compound	space group	system	method	remark	result
monoclinic HfO2	P21/c, #14	nearest-neighbor V_{O}–Zr_{Hf} pair, O site type: 3 × Hf at mean 2.08 Å, spin polarization 1 μB at q = +1 and 0 μB at q = 0, metastable minimum used for q = 0	HISS	such barriers missed their lab check, and real ones can be far lower	classical capture barrier from the configuration-coordinate curves (electron capture at charge +1) 0.18 eV; Marcus capture barrier (electron capture at charge +1) 0.14 eV
beta-Si3N4	-	Se_{N}, N site with Si coordination number 3 and average bond distance 1.73 Å, supercell moment 1 μB for charge 0, 0 μB for charge -1	DD-r2SCAN	one charge is never the lowest (negative U); such barriers missed their lab check, and real ones can be far lower	classical capture barrier from the configuration-coordinate curves (electron capture at charge 0) 0.27 eV; Marcus capture barrier (electron capture at charge 0) 0.29 eV; Marcus capture barrier (hole capture at charge -1) 1.58 eV